First-principles data

ωB97X-D3(BJ) run on the gas-phase protolysis RhCl3 + N2H4 → Rh(NH2NH)Cl2 + HCl finished: interatomic distance R(Rh-N) of the newly created bond in the first product = 1.94 Å, first-product Mayer bond order for the newly created Rh–N bond = 1.55, Hirshfeld atomic charge of rhodium in product 1 = 0.39 e, H-Cl distance (new bond, second product) = 1.28 Å, Mayer's bond order for the new hydrogen-chlorine bond in the second-listed product = 0.99